{"formula": "ordered Zr0.5Ti0.5B2 (11-20)", "sg": "P6/mmm, no. 191", "case": "9.3-Å-thick slab", "xc": "GAM", "work function [eV]": 3.97}
{"formula": "K2PbSn2Se4", "sg": "C2/m, no. 12", "xc": "HISS+SOC", "calculated smallest direct gap [eV]": 1.232}
{"formula": "Hf5AlSn2", "sg": "C2/c, no. 15", "case": "Sc incorporated on the Hf sublattice (15-fold site), 1/20 substitution", "xc": "r2SCAN", "lattice constant a [Å]": 12.34, "lattice constant b [Å]": 11.04, "lattice constant c [Å]": 5.530, "mean distance from the doped site to its 15 nearest neighbours [Å]": 3.284, "change in volume per atom [%]": 0.327}
{"formula": "Zr2Zn3Al3", "sg": "Pmmm", "case": "Hf substituting for Zr, 1 in 8", "xc": "r2SCAN", "density of states within about 0.4 eV of the Fermi level [states/eV per atom]": 0.272}
{"formula": "Sc5Si3", "sg": "P63/mcm", "case": "Gd substituting for Sc (8-fold site), 1 in 20", "xc": "AM05+U", "density of states within about 0.4 eV of the Fermi level [states/eV per atom]": 0.698, "spin polarisation near the Fermi level [%]": 1.11, "net spin moment of the cell [μB]": 7.417, "largest spin moment on one atom [μB]": 6.969}
{"formula": "Sc3P2Bi", "sg": "P6_3/mmc, no. 194", "case": "Hf incorporated on the Sc sublattice (3-fold site), 1/18 substitution", "xc": "r2SCAN", "lattice constant a [Å]": 3.833, "lattice constant c [Å]": 19.93, "mean distance from the doped site to its 3 nearest neighbours [Å]": 2.569, "change in volume per atom [%]": -0.294}
{"formula": "Ti5Ge3", "sg": "P6_3/mcm, no. 193", "xc": "AM05", "density of states within about 0.4 eV of the Fermi level [states/eV per atom]": 0.758}
{"formula": "CdHg3Se2Te2 (11-20)", "sg": "R3m, no. 160", "case": "4.5-Å-thick slab", "xc": "BEEF-vdW", "remark": "doubtful: it includes the strain energy of another functional's geometry", "surface energy [J/m2]": 0.13}